Calculated properties

Ir(CH<sub>2</sub>CHCH<sub>2</sub>)<sub>3</sub>(ads) → Ir(CH<sub>2</sub>CHCH<sub>2</sub>)<sub>2</sub>(CH<sub>2</sub>CHCH)(ads) + H(ads) on the Ir(111) surface / r2SCAN+rVV10//rev-vdW-DF2 (remark: the same calculation in rev-vdW-DF2 missed its lab check; the barrier may be too low, as DFT didn't follow the whole path; no saddle, as the path falls straight to the products) / energy of the proposed path's top above the adsorbed reactant: 0.20 eV / energy of the proposed path's top relative to the gas-phase reactant: -1.51 eV
BI* dissociation to B* and I* on the Mo(110) surface / r2SCAN+rVV10//rev-vdW-DF2 (remark: the same calculation in rev-vdW-DF2 missed its lab check; no saddle was found on the path) / energy of the proposed path's top above the adsorbed reactant: 0.00 eV
on Ru(10-11), the step Ru(cyclo-C(CHCH<sub>3</sub>)CHCHCHCHCH)(CH<sub>2</sub>CHCHCH<sub>2</sub>)(a) → Ru(CH<sub>2</sub>CHCHCH<sub>2</sub>)(a) + cyclo-C(CHCH<sub>3</sub>)CHCHCHCHCH(a) / r2SCAN+rVV10//rev-vdW-DF2 (remark: the same calculation in rev-vdW-DF2 missed its lab check; a bond is so stretched that an adsorbate may be little more than its pieces; no saddle, and the path may rise further) / energy of the proposed path's top above the adsorbed reactant: 0.11 eV
BH<sub>2</sub>Cl(ads) → BHCl(ads) + H(ads) on the Rh(111) surface / RPBE//rev-vdW-DF2 (remark: no saddle was found on the path; further bonds break past the saddle; the top lies below the separated reactants or products) / energy of the proposed path's top above the adsorbed reactant: -0.01 eV / energy of the proposed path's top relative to the gas-phase reactant: -1.45 eV
Al(CH<sub>3</sub>)<sub>2</sub>I(a) → Al(CH<sub>3</sub>)I(a) + CH<sub>3</sub>(a) at the Al-terminated Al<sub>3</sub>Ta(110) surface / RPBE//rev-vdW-DF2 (remark: no saddle was found on the path; the top lies below the separated reactants or products) / energy of the proposed path's top above the adsorbed reactant: 0.00 eV / energy of the proposed path's top relative to the gas-phase reactant: -0.67 eV
the reaction AlH2(EtCp)* → AlH(EtCp)* + H* on Al/Ni-terminated NiAl(110) / RPBE//rev-vdW-DF2 (remark: no saddle, as the path falls straight to the products) / energy of the proposed path's top above the adsorbed reactant: 0.11 eV / energy of the proposed path's top relative to the gas-phase reactant: -1.13 eV
surface reaction SiCl<sub>2</sub>I<sub>2</sub>(a) → SiClI<sub>2</sub>(a) + Cl(a) on the Si termination of TiSi(210) (unit cell axes b < c < a) / optB88-vdW//rev-vdW-DF2 (remark: the same calculation in rev-vdW-DF2 missed its lab check; an adsorbate has partly split; it probably has a faster way to split; no saddle was found on the path) / energy of the proposed path's top above the adsorbed reactant: 0.15 eV
reaction SiOH* → OH* + Si* on Si-terminated tetragonal WSi2(112) / rev-vdW-DF2 (remark: this method missed its lab check; no saddle, as the path falls straight to the products) / energy of the proposed path's top above the adsorbed reactant: 0.27 eV